First-principles data

We ran DFT (PBEsol) on Mn on Ir's site in fcc Ir in Fm-3m (remark: it may have changed its form; this method missed its lab check) and found that its change in defect formation energy at -2% biaxial strain in the (111) plane is -212 meV and its change in defect formation energy at +2% biaxial strain in the (111) plane is 125 meV.